Calculated properties

According to r2SCAN+rVV10 on rescaled rev-vdW-DF2 geometries, the Si-terminated IrSi(011) slab with Ge substituted at one Si site 2.7 Å below the surface (c > a > b cell setting) (remark: the same calculation in rev-vdW-DF2 missed its lab check on pure metals) has a substitution energy of Ge for Si relative to bulk Ge and bulk Si of 0.86 eV and a segregation energy relative to the equivalent site 4.5 Å below the surface (negative if this site is favored) of 0.01 eV. According to BEEF-vdW on rescaled rev-vdW-DF2 geometries, W in place of one Rh atom 2.2 Å below the Rh(111) surface (remark: the same calculation in rev-vdW-DF2 missed its lab check on pure metals) has a substitution energy of W for Rh relative to bulk W and bulk Rh of -1.51 eV and a segregation energy relative to the equivalent site 4.3 Å below the surface (negative if this site is favored) of -0.47 eV. At the rev-vdW-DF2 level, P in place of one Si atom in the top plane of the Si/Ti-terminated C54-TiSi2(131) surface (a < b < c setting) (remark: this method missed its lab check on pure metals) shows a substitution energy of P for Si (P referenced to gas-phase PH₃ minus 3/2 H₂, Si to solid Si) of -1.20 eV and a segregation energy relative to the equivalent site 4.6 Å below the surface (negative if this site is favored) of -0.42 eV. At the RPBE on rescaled rev-vdW-DF2 geometries level, the Si-terminated NiSi₂(111) slab with Al substituted at one Si site 1.4 Å below the surface (remark: the same calculation in rev-vdW-DF2 missed its lab check on pure metals) shows a substitution energy of Al for Si relative to bulk Al and bulk Si of -0.46 eV and a segregation energy relative to the equivalent site 4.6 Å below the surface (negative if this site is favored) of 0.28 eV. At the BEEF-vdW on rescaled rev-vdW-DF2 geometries level, the In_Cu defect 1.2 Å below the Cu(110) surface (remark: the same calculation in rev-vdW-DF2 missed its lab check on pure metals) shows a substitution energy of In for Cu (In referenced to gas-phase InH₃ minus 3/2 H₂, Cu to solid Cu) of -2.04 eV and a segregation energy relative to the equivalent site 3.7 Å below the surface (negative if this site is favored) of -0.40 eV. At the r2SCAN+rVV10 on rescaled rev-vdW-DF2 geometries level, Cl in place of one Si atom 5.1 Å below the Si/Ti-terminated Ti5Si3(0001) surface (remark: the same calculation in rev-vdW-DF2 missed its lab check on pure metals; the slab may have a lower magnetic state) shows an E_sub (Cl from HCl(g) − ½H₂(g), Si to Si(s)) of 2.24 eV. According to r2SCAN+rVV10 on rescaled rev-vdW-DF2 geometries, the In_Ru defect 4.2 Å below the Ru(0001) surface (remark: the same calculation in rev-vdW-DF2 missed its lab check on pure metals) has a substitution energy of In for Ru (In referenced to gas-phase InH₃ minus 3/2 H₂, Ru to solid Ru) of -1.11 eV. According to BEEF-vdW on rescaled rev-vdW-DF2 geometries, a single H-for-Al substitution in the surface plane of NiAl(110) with mixed Al/Ni termination (H sits at the side of the vacancy, whose formation is included) (remark: the same calculation in rev-vdW-DF2 missed its lab check on pure metals) has a substitution energy (H taken from gaseous ½ H2, Al returned to solid Al) of 1.89 eV and a segregation energy relative to the equivalent site 4.2 Å below the surface (negative if this site is favored) of -0.87 eV. At the BEEF-vdW on rescaled rev-vdW-DF2 geometries level, O in place of one Al atom 4.7 Å below the Al(111) surface (O relaxes off the site) (remark: the same calculation in rev-vdW-DF2 missed its lab check on pure metals) shows an E_f(O_Al) referenced to H₂O(g) − H₂(g) and solid Al of -0.40 eV. At the r2SCAN+rVV10 on rescaled rev-vdW-DF2 geometries level, the In_W defect 3.1 Å below the W(100) surface (remark: the same calculation in rev-vdW-DF2 missed its lab check on pure metals) shows a substitution energy of In for W (In referenced to gas-phase InH₃ minus 3/2 H₂, W to solid W) of -0.22 eV and a segregation energy relative to the equivalent site 4.6 Å below the surface (negative if this site is favored) of -0.36 eV. At the rev-vdW-DF2 level, substitutional Br at the Ir site 2.3 Å below the Al/Ir-terminated IrAl(110) surface (remark: this method missed its lab check on pure metals) shows an E_sub (Br from HBr(g) − ½H₂(g), Ir to Ir(s)) of 4.51 eV and a segregation energy relative to the equivalent site 4.4 Å below the surface (negative if this site is favored) of -1.30 eV. At the rev-vdW-DF2 level, substitutional C on the Ni site 0.7 Å below the Ni-terminated δ-Ni₂Si(100) surface (shortest axis b, longest axis c, carbon relaxes out of the lattice site) (remark: this method missed its lab check on pure metals; the clean slab may be magnetic) shows a formation energy of substitutional C from gaseous CH₄, yielding 2 H₂(g) and ferromagnetic bulk Ni of 3.65 eV. At the RPBE on rescaled rev-vdW-DF2 geometries level, substitutional W at the Ni site 0.3 Å below the Ni/Si-terminated NiSi(111) surface (shortest axis b, longest axis c, tungsten relaxes out of the lattice site) (remark: the same calculation in rev-vdW-DF2 missed its lab check on pure metals) shows a W-on-Ni substitutional formation energy E_form with chemical potentials from the elemental solids (Ni ferromagnetic) of 1.77 eV and a segregation energy relative to the equivalent site 4.0 Å below the surface (negative if this site is favored) of -0.02 eV. According to RPBE on rescaled rev-vdW-DF2 geometries, W in place of one Si atom in the top plane of the Si-terminated MnP-type RhSi(011) surface (c > a > b cell setting) (remark: the same calculation in rev-vdW-DF2 missed its lab check on pure metals; magnetic, but relaxed without spin) has a substitution energy of W for Si relative to bulk W and bulk Si of 3.65 eV. At the BEEF-vdW on rescaled rev-vdW-DF2 geometries level, F-substituted Ir(111) (one host atom replaced in the top layer) (F does not stay on-site when relaxed) (remark: the same calculation in rev-vdW-DF2 missed its lab check on pure metals) shows an E_sub (F from HF(g) − ½H₂(g), Ir to Ir(s)) of 1.56 eV and a segregation energy relative to the equivalent site 4.4 Å below the surface (negative if this site is favored) of -2.95 eV. According to r2SCAN+rVV10 on rescaled rev-vdW-DF2 geometries, a single Cl-for-Ti substitution 4.2 Å under the Al-terminated (110) face of γ-phase TiAl (Miller indices refer to the four-atom cell) (remark: the same calculation in rev-vdW-DF2 missed its lab check on pure metals; the slab may have a lower magnetic state) has an E_sub (Cl from HCl(g) − ½H₂(g), Ti to Ti(s)) of 2.43 eV.